First-principles data

W at the C position in 3C-SiC (F-43m) (1E20 defects/cm3 of charge +2, W relaxes away from the ideal site, phonon scattering by carriers not included) was studied in HSE06 (partly with r2SCAN force constants) + T-matrix and Boltzmann transport (remark: the same calculation in r2SCAN missed its lab check on dopants that give free carriers; the defect's scattering is probably a little low; may not be converged in the phonon mesh; from a small supercell, whose images affect the defect strongly), where its LTC at 300 K with a 20 nm boundary MFP equals 26.3 W/(m·K), its LTC at 300 K with a 100 nm boundary MFP equals 49.2 W/(m·K) and its LTC at 300 K with a 1000 nm boundary MFP equals 68.9 W/(m·K).
A substitutional Cl dopant in diamond cubic Si (Fd-3m) (charge state +1, free-carrier scattering neglected) was studied in r2SCAN + T-matrix and Boltzmann transport (remark: this method missed its lab check on dopants that give free carriers; rough, as it's largely extrapolated to long waves; rough, as its electronic state depends on the k-points; rough, as an atom is too loosely held to be harmonic; its structure depends on the supercell's size), where its lattice part of the thermal conductivity at 300 K with 1 × 10²¹ defects per cm³ equals 19.1 W/(m·K).